DFT results

r2SCAN run on Sc13Co2 (space group P-1) finished: maximum spin moment within an atomic sphere = 0.46 Bohr magnetons
r2SCAN run on tetragonal NiCoTi6 (space group I4/mmm, tetragonal) finished: elastic constant C11 = 209 GPa, elastic constant C12 = 103 GPa, elastic constant C13 = 99.9 GPa, elastic constant C33 = 143 GPa, elastic constant C44 = 80.7 GPa, elastic constant C66 = 74.9 GPa
r2SCAN run on Cs3ZnSn4 (space group Pmmn) finished: zinc 3d density of states at the Fermi energy per eV per zinc atom = 0.005, tin 5s density of states at the Fermi energy per eV per tin atom = 0.009, tin 5p density of states at the Fermi energy per eV per tin atom = 0.48
r2SCAN run on tetragonal In5MgLa2 (space group I4/mmm, tetragonal) finished: Bader partial charge averaged over La sites = 1.15 e, Bader partial charge averaged over Mg sites = 1.07 e, Bader partial charge averaged over In sites = -0.67 e
r2SCAN run on hexagonal CdPdCe (space group P-62m, hexagonal) finished: Ce 5d orbital occupancy per atom = 2.3, E_F-referenced center of mass of the occupied Ce 5d partial DOS = -2.10 eV, Ce 4f orbital occupancy per atom = 1.2, E_F-referenced center of mass of the occupied Ce 4f partial DOS = -0.31 eV, Pd 4d orbital occupancy per atom = 9.3, E_F-referenced center of mass of the occupied Pd 4d partial DOS = -3.24 eV
r2SCAN run on Y3PtAl3Si2 (space group P-62m) finished: shortest Pt–Al bond length = 2.66 Å, shortest Al–Si bond length = 2.70 Å, shortest Y–Pt bond length = 2.88 Å
r2SCAN run on monoclinic RuZr5 (space group C2/m, monoclinic) finished: g(E_F) = 1.16 per eV per atom
r²SCAN+U run on RaPuCl6 (space group R-3) finished: V_zz at the Ra nucleus = 1.68 ×10²¹ V/m², Ra quadrupolar asymmetry parameter η_Q = 0.00, V_zz at the Cl nucleus = 5.83 ×10²¹ V/m², Cl quadrupolar asymmetry parameter η_Q = 0.22, modulus of the chlorine nuclear quadrupole coupling e²Qq/h = 11.5 MHz, Cl NQR frequency ν_NQR (highest line) = 5.81 MHz
r2SCAN run on orthorhombic AlRh2Hf2 (space group Immm, orthorhombic) finished: interband imaginary permittivity ε″ at 3 eV = 15, interband imaginary permittivity ε″ at 5 eV = 11
r2SCAN run on hexagonal Ga3Rh2Sc3Ge (space group P-62m, hexagonal) finished: real part ε_1 of the complex permittivity for 633 nm light = 2.5, imaginary part of the dielectric function at 633 nm = 23
r²SCAN+U+rVV10 run on trigonal PuMn2RbBr8 (space group P-3, trigonal) finished: magnetic moment = 0.00 μB per atom
r2SCAN run on La3Ni (space group Pnma) finished: elastic constant C11 = 53.3 GPa, elastic constant C12 = 5.1 GPa, elastic constant C13 = 22.0 GPa, elastic constant C22 = 34.9 GPa, elastic constant C23 = 20.8 GPa, elastic constant C33 = 47.6 GPa